DFT results

With optB86b-vdW, we obtain for S (P3₂21) a formation energy per atom of 0.02 eV per atom. When S (monoclinic β, P21/c) is measured, the formation enthalpy is 0.3 kJ/mol (relative to rhombic sulfur).